Q: What does rVV10 give for arsenic on the selenium site (As_{Se}) (site 3 of 4) in Ga7InSe4S4 in No. 6 (1 in 8)?
A: The energy of substitution is 1.31 eV.

Task: estimate the PET-OMAD-S (machine-learned potential) result for In substituting for Hg in Cu2HgSiSTe3 in Cm (1 in 4).
Answer: energy of substitution -0.01 eV